First-principles data

At the DFT (r2SCAN) level, orthorhombic TbRe2SiC in #63 shows a mass density of 12.24 g/cm^3, a formation energy with respect to competing phases of -33 meV atom⁻¹ and a Fermi-level density of states of 0.43 per eV per atom.

At the VASP (PBEsol with hybrid band edges) level, a crystal of WSe2 with tantalum doping of 10^17.1 per cm³, thermally annealed at 425 °C following 600 °C growth at anion share 0.3 under hydrogen at 10^−3.5 bar (remark: an upper limit) shows a log10 of the compensating charge concentration in cm⁻³ of 12.

According to r2SCAN+rVV10, monoclinic TlAlI4 in #11 has a heat of formation of -0.74 eV/atom.

According to HSE06, with the vacuum from r2SCAN+rVV10, the (0001) surface of PbMgGe2Cl14 in P-31c has an E_vac − E_VBM (HSE06) of 9.00 eV and an electron affinity χ of the lowest-energy surface calculated with HSE06 of 6.07 eV.